DFT results

Calculations on W2Ag (Fmmm) with GGA-PBEsol yield a density of states within about 0.2 eV of the Fermi level of 0.684 states/eV per atom and a mean Fermi velocity of 5.188 10⁵ m/s.
With r²SCAN+rVV10, we obtain for tetragonal barium dioxide(001) surface (10.3 Å thick film) a calculated band gap of 2.77 eV.
Calculations on monoclinic GaAuS₃ (Cc, no. 9) with GGA-PBEsol (remark: doubtful) yield a density of 5.796 g/cm³ and a mean distance to the nearest neighbour of 2.330 Å.
Calculations on tetragonal Ti₄NbRu₅(101) surface (P4/m, no. 83) (11.2 Å thick film) with LDA yield a work function of 3.61 eV.
With GGA-PBE, we obtain for GaH3 (Fd-3m) (remark: doubtful) a mean distance to the nearest neighbour of 1.754 Å, a lattice constant a of 9.315 Å and a mean distance from Ga to its 6 nearest neighbours of 1.754 Å.
With GGA-PBEsol, we obtain for In substituting for Sn (InSn) in tetragonal copper zinc tin sulphide (I4̄2m, no. 121) (1 in every 4 substituted) a substitution energy of -0.31 eV.
Calculations on orthorhombic Cd₂HgSTe₂(010) surface (Imm2, no. 44) (4.5 Å thick film) with PET-OMat-S+D3(BJ) (machine-learned potential) yield a surface energy of 0.32 J/m2.
With PET-OMat-S (machine-learned potential), we obtain for orthorhombic Pt₂GeSi(010) surface (Pmc2₁, no. 26) (12.2 Å thick film) a surface energy of 1.49 J/m2.
Calculations on Zr substituting for Mn in MnB2 (P6/mmm) (1 in 8) with LAK yield a density of states within about 0.4 eV of the Fermi level of 0.175 states/eV per atom, a spin polarisation near the Fermi level of -28.10 %, a net spin moment of the cell of 2.686 μB and a largest spin moment on one atom of 3.218 μB.
Calculations on B substituting for C (BC) in hexagonal Ti₄InAlC₂ (P6̄m2, no. 187) (1 in every 8 substituted) with GGA-PBEsol yield a lattice constant a of 3.084 Å, a lattice constant c of 13.87 Å, a mean distance from the doped site to its 6 nearest neighbours of 2.149 Å and a change in volume per atom of 0.953 %.
With GGA-PBE, we obtain for a thin film exposing the (112̄0) face of Al₄PAs₂Sb (thickness t ≈ 8 Å (ordered-cell indices), Bi substitution at the outermost Sb sites) an electron affinity of 4.08 eV.
With GGA-PBEsol, we obtain for a thin film exposing the (100) face of TiIrO₄ (~10 Å slab cut parallel to the {110} planes of the tetragonal parent structure) a density of states within about 0.2 eV of the Fermi level of 0.619 states/eV per atom.
With GGA-PBEsol, we obtain for Au substituting for Pd (AuPd) (4-fold site) in orthorhombic dipalladium silicide (Pnma, no. 62) (1 in every 16 substituted) a substitution energy of 1.34 eV.
With SevenNet-0 (machine-learned potential), we obtain for CoNiGeSi3 (R3m) a formation energy of -0.38 eV/atom.
With GGA-PBE, we obtain for tetragonal BaSrZrSnO₆ (I4̄, no. 82) a volume of 14.4 Å³/atom.
Calculations on a 2D sheet of Si₂AsP with GGA-PBE yield a calculated widest gap near the Fermi level of 1.792 eV and a calculated gap between filled and empty levels of 1.792 eV.